Calculated properties

surface dissociation of OH* to H* + O* on Ru(101̄5) precovered by oxygen (8.9 atoms nm⁻²), 1.35 nm² of surface per periodic cell by rev-vdW-DF2 (remark: this method missed its lab check on clean surfaces' barriers; the layer rearranges into a higher form than its reference, and a lower one may exist; the barrier may be too high, as the path starts above the reactants' lowest state; the search may have missed a lower arrangement of the layer) => activation barrier from the adsorbed reactant 1.30 eV, reverse activation barrier from the separately adsorbed products 0.61 eV